First-principles data

At the r²SCAN+U+rVV10 level, KCrVCl6 (P-31c) shows a K-site Vzz of -1.44 ×10²¹ V/m², an EFG asymmetry parameter η at the K site of 0.00, a magnitude of e²qQ/h at the K site of 2.10 MHz, a highest K NQR frequency of 1.05 MHz, a Cr-site Vzz of 0.32 ×10²¹ V/m² and an EFG asymmetry parameter η at the Cr site of 0.00.